Computed values

When BaSbO3 [C2/m] (uniaxially strained by +0.75% along [001]) is calculated with r²SCAN, the energy difference ΔE with respect to the unstrained lattice is 0.391 meV/atom and the σ (uniaxial, tension positive) is 1.249 GPa.

When InAlPSb [P3m1] is calculated with PET-OMat-S (machine-learned potential) (remark: without LO-TO splitting), the highest Γ-point phonon frequency is 325 cm⁻¹.

When Sc2Pd4ZnIn [R-3m] is calculated with OFR2 (remark: doubtful: it includes the strain energy of another functional's geometry), the ΔE_f is -0.80 eV per atom.

When NaBaCoH6 [F-43m] (+3.38% shear strain between [110] and [001]) is calculated with vdW-DF2, the computed E_g is 1.93 eV.

When Hg2Tl4SeTe [P2/m] is calculated with PBEsol, the computed E_g is 0.00 eV.

When LiNaTa2Se6 [Amm2] is calculated with WC, the computed E_g is 0.92 eV.

We ran optPBE-vdW on cubic perovskite BaFeO3 (uniaxial [111] strain of +2.4%, laterally clamped) and found that its N(E) within ~0.2 eV of E_F is 0.253 states/eV per atom, its spin polarisation in the vicinity of the Fermi level is -18.22 %, its highest spin magnetic moment among all atomic sites is 2.887 Bohr magnetons, its energy difference ΔE with respect to the unstrained lattice is 5.975 meV/atom and its σ (uniaxial, tension positive) is 6.436 GPa.

We ran HSE06 on Ca3Cu2Zn2P4 [P-3m1] and found that its computed E_g is 0.66 eV.